Simulation summary

We ran DFT-r2SCAN on K3Pd2H4 (space group Cmcm) and found that its EFG tensor eigenvalue V_zz for H is -0.47 ×10²¹ V/m², its H-site field-gradient asymmetry parameter is 0.14, its magnitude of e²qQ/h at the H site is 0.032 MHz and its maximum hydrogen nuclear quadrupole resonance (NQR) frequency is 0.025 MHz.

When BaMgS2 (space group Cmcm) is calculated with r2SCAN+rVV10, the ΔE_hull is 23 meV/atom, the E_coh is 4.60 eV per atom and the crystallographic density D_x is 3.60 g/cc.

We ran DFT-r2SCAN on Rb2NpPuO6 (space group Fm-3m) and found that its E(VB) − E(VB−1) in the spin channel of the valence-band maximum is 0.06 eV.

When ordered LiGa0.5Al0.5O2 (space group Pmn2_1) is calculated with DFT-r2SCAN, the nearest-neighbour bond length d(Al–O) is 1.77 Å, the nearest-neighbour bond length d(Ga–O) is 1.85 Å and the nearest-neighbour bond length d(Li–O) is 1.95 Å.